Simulation summary

When an O atom (bonded to 2 In and 1 Ga at 1.84 to 2.18 Å) in low-density amorphous structure of InGaZnO4 at 5.24 grams per cubic centimetre (melt-quench model no. 6, without defects) is calculated with HSE06 on r²SCAN geometries (remark: such values missed their lab check; a learned potential made the glass), the C_Q(¹⁷O) is 3.42 MHz.